GGA-PBEsol gives moly disilicide (MoSi2) (P6_222) (C40 phase, under uniaxial tensile stress along [2-1-10]) (remark: treated as a metal, though r2SCAN gives it a small gap) a σ_true (tension, ε = 1%) of 3.84 GPa, a σ_true (tension, ε = 2.5%) of 9.00 GPa, a σ_true (tension, ε = 5%) of 16.2 GPa, a σ_true (tension, ε = 7.5%) of 22.0 GPa, a σ_true (tension, ε = 10%) of 26.3 GPa and a σ_true (tension, ε = 12.5%) of 29.2 GPa.

RPBE gives an ordered alloy with Ta on 1 of 16 Ru sites in Ru (P63/mmc) (neutral Ru15Ta cell of symmetry P-6m2, in tension along [0001], other stresses relaxed) a σ_true (tension, ε = 1%) of 4.85 GPa, a σ_true (tension, ε = 2.5%) of 11.6 GPa, a σ_true (tension, ε = 5%) of 21.4 GPa, a σ_true (tension, ε = 7.5%) of 29.6 GPa, a σ_true (tension, ε = 8.8%) of 32.7 GPa and a σ_true (tension, ε = 10%) of 35.1 GPa.

GGA-PBEsol predicts that an ordered alloy with antimony at a site fraction x = 1/8 on the phosphorus sublattice of indium monophosphide (InP) (F-43m) (In8P7Sb (F-43m), uncharged cell, stretched in the [111] direction with all other strains free to relax) has a σ_true (tension, ε = 20%) of 7.98 GPa.

r²SCAN gives an ordered alloy with palladium at a site fraction x = 1/16 on the copper sublattice of copper (Cu) (Fm-3m) (Cu15Pd, no net charge, symmetry Im-3m, stretched along [110], other stresses zero) a σ_true (tension, ε = 1%) of 1.45 GPa, a σ_true (tension, ε = 2.5%) of 3.13 GPa, a σ_true (tension, ε = 5%) of 4.79 GPa, a σ_true (tension, ε = 6.2%) of 5.21 GPa, a σ_true (tension, ε = 7.5%) of 5.32 GPa and a σ_true (tension, ε = 8.8%) of 5.17 GPa.

r²SCAN gives an ordered alloy with Si on 1 of 16 W sites in W (Im-3m) (neutral W15Si cell of symmetry Pm-3m, in tension along [100], other stresses relaxed) a σ_true (tension, ε = 14%) of 26.6 GPa, a σ_true (tension, ε = 15%) of 26.6 GPa, a σ_true (tension, ε = 16.2%) of 26.0 GPa and a σ_true (tension, ε = 17.5%) of 25.1 GPa.

r²SCAN gives NbAl3 (I4/mmm) (D022 structure, in uniaxial strain normal to (001), lateral lattice held) (remark: past the first instability in r2SCAN) a σ_true (tension, ε = 18%) of 30.4 GPa, a σ_true (tension, ε = 21%) of 31.7 GPa, a σ_true (tension, ε = 24%) of 32.1 GPa, a σ_true (tension, ε = 27%) of 31.9 GPa and a σ_true (tension, ε = 30%) of 31.1 GPa.

GGA-PBEsol predicts that gallium(III) antimonide (GaSb) (F-43m) (stretched along [221], otherwise unconstrained) has a σ_true (tension, ε = 15%) of 8.62 GPa, a σ_true (tension, ε = 17.5%) of 8.93 GPa and a σ_true (tension, ε = 20%) of 8.87 GPa.

RPBE predicts that magnesium difluoride (MgF2) (P4_2/mnm) (rutile-type, pulled along [110] with all other stress components at zero) (remark: past the first instability in r2SCAN) has a σ_true (tension, ε = 17.5%) of 9.11 GPa.

rev-vdW-DF2 gives diantimony tritelluride (Sb2Te3) (R-3m) (tetradymite structure, uniaxial tension along [0001], other stresses relaxed) a σ_true (tension, ε = 1%) of 0.26 GPa, a σ_true (tension, ε = 2.5%) of 0.59 GPa, a σ_true (tension, ε = 5%) of 0.96 GPa, a σ_true (tension, ε = 7.5%) of 1.16 GPa, a σ_true (tension, ε = 8.8%) of 1.23 GPa and a σ_true (tension, ε = 9.4%) of 1.24 GPa.